* Ta2CoRu5 in I4/mmm, at 6 GPa: r2SCAN+SOC average volume per atom 13.8 Å³/atom
* Ta2Pd in I4/mmm: PET-OMat-S (machine-learned potential) (remark: doubtful: the cell is unstable against strain in DFT) C11 282.1 GPa, C12 120.4 GPa, C13 153.3 GPa, C33 270.1 GPa, C44 52.17 GPa